Simulation summary

## LiSbTe2 in P-421m, (100) surface, 14.6 Å film
hybrid DFT (HSE06) results
electron affinity: 4.3 eV

## Ga3AlP2As2 in Cm, (010)-oriented surface, t_film = 9.8 Å
HSE06@PBE results
electron affinity: 4.1 eV

## In2GaAs3 in I-4m2, (100)-oriented surface, t_film = 8.4 Å
hybrid DFT (HSE06) results
electron affinity: 3.7 eV

## α-cristobalite silicon dioxide in P41212, (001)-oriented surface, t_film = 7.1 Å
DFT (PBEsol) results
electron affinity: 4.7 eV
observed: SiO2 (amorphous): electron affinity 0.9 eV (298 K)

## vacancy-ordered double perovskite cesium hexachlorotellurate, (111)-oriented surface, t_film = 6.2 Å
DFT (PBEsol) results
electron affinity: 3.3 eV

## MgTa2O6 in P42/mnm, (100) surface, 7.2 Å film
DFT (PBE) results
electron affinity: 4.9 eV

## Sn2GeSe6 in P-31m, two-dimensional crystal, 2-layer stack
PBEsol+D3 results
electron affinity: 5.3 eV

## AlGa3Te4, two-dimensional crystal
SCAN results
electron affinity: 3.9 eV

## YScInN3 in I4mm, (110)-oriented surface, t_film = 9.4 Å
DFT (PBEsol) results
electron affinity: 2.9 eV

## Pb4S3Se in R-3m, (10-10)-oriented surface, t_film = 6.2 Å
hybrid DFT (HSE06) results
electron affinity: 4.2 eV

## MoSeTe in P63mc, two-dimensional crystal, 2-layer stack
rev-vdW-DF2 results
remark: doubtful
electron affinity: 3.7 eV

## CdAs in Pbca, (001)-oriented surface, t_film = 12.2 Å
DFT (PBE) results
electron affinity: 4.1 eV

## α-lithium nitride, (11-20)-oriented surface, t_film = 12.6 Å
HSE06@PBE results
electron affinity: 2.7 eV

## BiSbTe3 in P2/m, two-dimensional crystal, 3-layer stack
DFT (LDA) results
electron affinity: 4.5 eV

## B4 zinc(II) oxide, (10-10)-oriented surface, t_film = 11.2 Å
PBE+D3 results
electron affinity: 4.8 eV
observed: electron affinity 4.6 eV (single crystal, (10-10) face, sputtered and annealed, extrapolated to time zero after annealing, ARUPS)

## FeSe2 in Pa-3, (001) surface, 5.7 Å film
DFT (r2SCAN) results
remark: doubtful
electron affinity: 4.5 eV

## ZrSSe, two-dimensional crystal
PW91 results
electron affinity: 5.3 eV

## PtSSe in P21/m, two-dimensional crystal, 1 monolayer
DFT (LDA) results
electron affinity: 4.6 eV

## alpha-zinc dichloride, (110)-oriented surface, t_film = 7.8 Å
DFT (PBEsol) results
electron affinity: 3.8 eV

## bismuth orthovanadate in P4/nbm, (100)-oriented surface, t_film = 5.6 Å
DFT (PBE) results
electron affinity: 5.2 eV

## scheelite-type zirconium germanate, (001)-oriented surface, t_film = 10.7 Å
optB88-vdW results
electron affinity: 4.1 eV

## hafnium disulphide, S_Hf (q = 0) defect in a sheet, supercell of 36 atoms
DFT (PBE) results
remark: doubtful
electron affinity: 4.9 eV

## Mg2SSe in P4/mmm, (110)-oriented surface, t_film = 10.6 Å
r²SCAN+rVV10 results
electron affinity: 2.7 eV

## GeBiSbTe4 in R3m, two-dimensional crystal, 1 monolayer
TPSS results
remark: doubtful
electron affinity: 4.1 eV

## Ga2SSe, two-dimensional crystal
PBEsol+D3 results
remark: doubtful
electron affinity: 4.2 eV

## In5NP3As in Imm2, (010)-oriented surface, t_film = 6.1 Å
DFT (r2SCAN) results
electron affinity: 4.7 eV

## BiSbSTe2 in R3m, two-dimensional crystal, 3-layer stack
optB88-vdW results
remark: doubtful
electron affinity: 4.2 eV

## InGaP2 in P3m1, (11-20) surface, 4.0 Å film
DFT (r2SCAN) results
electron affinity: 3.7 eV

## Pb7S6Se in C2/m, (110)-oriented surface, t_film = 8.3 Å
DFT (r2SCAN) results
electron affinity: 3.4 eV

## Sc5N4P in I4/m, (001) surface, 4.8 Å film
DFT (PBE) results
electron affinity: 3.7 eV

## bismuth antimonide in R3m, (11-20)-oriented surface, t_film = 8.8 Å
TPSS results
electron affinity: 4.1 eV

## Al4PAs3 in Cm, (010) surface, 6.0 Å film
DFT (PBEsol) results
electron affinity: 4.5 eV